First-principles data

When a C atom (bonded to 3 H and C) of intact adsorbed acetylacetone (enol) on adsorbate-free Mo(110) (coverage = 0.89/nm2) is calculated with RPBE ΔSCF on r2SCAN+rVV10 geometries (remark: its lab check passed, but had no case like this), the core-level C 1s binding energy (from the Fermi level, calibrated to one measured line) is 285.00 eV.
We ran PBE0-D3(BJ)//ωB97X-D3(BJ) on the formation of the PI<sub>2</sub>⁺/I⁻ ion pair in electron collisions with free PI<sub>3</sub> molecules (remark: not checked against measurements) and found that its thermochemical threshold energy at 0 K is 7.08 eV.
When O<sub>3</sub> adsorbed on an amorphous Si<sub>2</sub>N<sub>2</sub>O surface terminated with 1.7 NH<sub>2</sub>, 3.4 OH and 3.4 NH groups per nm² (coverage 0.85 per nm², reacted: split into O2 (on Si) and NOH2 (with NH2 from the surface, unbound), 1 O-O bond opened) is calculated with RPBE-D3//r2SCAN+rVV10 (remark: not checked against measurements; one small patch, and a learned potential made the glass; the surface is metastable, as it has a lower form; other products may be lower), the reactive adsorption energy from the gas (negative if exothermic) is -1.41 eV.
We ran HSE06 on r2SCAN geometries on an O atom (bonded to 3 In at 2.08 to 2.17 Å) in amorphous InGaZnO4 of low density (4.75 g/cm³) (defect-free, quenched sample 5) (remark: such values missed their lab check; a learned potential made the glass) and found that its quadrupole coupling C_Q of ¹⁷O is 3.58 MHz.
When the gas-phase reaction Ru(cyclo[CHCHCHCHN])(EtCp) + SiH(NH2)3 → RuH(EtCp) + Si(NH2)3(cyclo[NCHCHCHCH]) (second reactant: a molecular model of a hydride on nitride; surface modeled: silicon nitride) is calculated with PBE0-D3(BJ)//ωB97X-D3(BJ) (remark: not checked against measurements; the saddle lies below the separated products; another of the model's groups binds in the highest saddle, which may lie too low), the activation enthalpy at 298 K (from separated reactants, singlet path) is 47.8 kJ/mol.
When cyclo[C(C)CCC(C)CHCH]* → CCCHCHC(C)CC* on Ru(10-15) is calculated with harmonic transition-state theory on rev-vdW-DF2 (remark: this method missed its lab check on barriers), the log10 of the forward rate constant in s⁻¹ (200 °C) is 1.3, the log10 of the forward rate constant in s⁻¹ (300 °C) is 3.5, the log10 of the forward rate constant in s⁻¹ (400 °C) is 5.1 and the log10 of the backward rate constant in s⁻¹ (300 °C) is -1.7.
When NH adsorbed on tetragonal MoSi<sub>2</sub>(110) with mixed Mo/Si termination is calculated with RPBE//rev-vdW-DF2 (remark: the same calculation in rev-vdW-DF2 missed its lab check), the formation energy (against NH3(g) and H2(g)) is -0.40 eV.
When bis(cyclopentadienyl)dihydridomolybdenum adsorbed on a full inhibitor layer of acetylacetone (enol) (bound by Hacac → C5H7O2* + ½ H2; 2.7 per nm²) on bare W(110) (1.48 nm² cell) is calculated with optB88-vdW//r2SCAN+rVV10 (remark: not checked against measurements), the molecular adsorption energy (negative if bound) is -0.68 eV.
We ran a collision-limit estimate on ωB97M-V//PBE0-D3(BJ) on the gas-phase reaction TaHF4 → TaF4 + H (remark: not checked against measurements) and found that its log10 of an upper bound on the high-pressure rate constant in s⁻¹ (200 °C) is -14.9, its log10 of an upper bound on the high-pressure rate constant in s⁻¹ (300 °C) is -9.3 and its log10 of an upper bound on the high-pressure rate constant in s⁻¹ (400 °C) is -5.5.
When the removal of one surface atom as SiF(g) on Si0.5Ge0.5(100), with OH on each dimer's Si and H on its Ge, on alternate sides of the row, after replacing 2.4 OH per nm² by F (1.23 nm² supercell) is calculated with RPBE//r2SCAN+rVV10 (remark: not checked against measurements; an upper bound; one random arrangement of the alloy), the removal energy (at the easiest site found, with any ligands taken from the surface) is 4.56 eV.
We ran HSE06 ΔSCF on r2SCAN+rVV10 geometries on a surface O atom (bonded to Si, and to Hf of the adsorbate; level with the adsorbate-free surface's top heavy atom) beside the adsorbed product of the step O-Hf(MeCp)2(OMe)* + O3 → O-Hf(MeCp)(OMe)(MeCpO3)* (earlier: Hf(MeCp)2Me(OMe) binds at O-H and loses Me as CH4) on (101)-oriented α-cristobalite SiO<sub>2</sub> with a single-silanol surface concentration of 4.9 × 10¹⁴ cm⁻² (coverage = 0.61/nm2) (remark: its lab check passed, but had no case like this; the product may have lower forms) and found that its core-level O 1s binding energy (from the vacuum level of the adsorbate-free surface, calibrated to one measured line) is 536.63 eV and its core-level O 1s binding-energy shift (relative to the substrate's own line) is -1.32 eV.
We ran r2SCAN on HSE06 geometries on a substitutional iron impurity at the zirconium site (FeZr) in monoclinic zirconium oxide in P2<sub>1</sub>/c (charge +2, spin 3, about C1 symmetry, nucleus: O with 1 Fe at 1.94 Å and 3 Zr at 2.26 to 2.73 Å, 1.94 Å from the atom with the most spin) and found that its quadrupole coupling eQVzz/h of ¹⁷O is -2.99 MHz and its net spin on the atom (in its Voronoi cell) is 0.182 electrons.
We ran ωB97X-D3(BJ) on the reactant complex of the gas-phase ligand exchange Pt(CH3)2(cod) + BH3 → PtH(CH3)(cod) + BH2CH3 (singlet; cod: 1,5-cyclooctadiene) and found that its entropy at 298 K and 1 bar relative to the separated reactants is -138.7 J/(mol K), its Pt-B distance (additional bond between the two reactants) is 2.53 Å, its Pt-B Mayer bond order (additional bond between the two reactants) is 0.33 and its total Hirshfeld charge on the first reactant's atoms is 0.27 e.
When the (11-20) 180° domain wall in wurtzite MgS (armchair-type inversion domain boundary (IDB)) is calculated with HSE06 on r2SCAN+rVV10 geometries (remark: not checked against measurements; small changes of the gap are unreliable), the theoretical band gap (of a single domain, on the supercell's k-mesh) is 4.5 eV, the theoretical band gap (with the walls, on the supercell's k-mesh) is 4.5 eV, the valence band edge relative to a single domain's is 0.08 eV and the conduction band edge relative to a single domain's is 0.02 eV.
When Al-terminated D023 Al3Zr(101) with a flat, clean surface (cut with its top layer 0.49 Å above the next (Al) layer, termination variant 1, primitive surface cell) is calculated with r2SCAN, the relaxation of the top interlayer spacing (negative if it contracts) is 17.3 %.
We ran r2SCAN+rVV10 on a (0001) slab in vacuum with 2 cation layers cleaved from bulk wurtzite AlN (space group P6_3mc) (bare, faces named by its polarization as cut) (remark: not checked against measurements; the film left that phase as it relaxed, and what it became depends on the search) and found that its mean bond length in cation layer 1 (counted from the polarization's positive face) is 1.810 Å and its mean bond length in cation layer 2 (counted from the polarization's positive face) is 1.810 Å.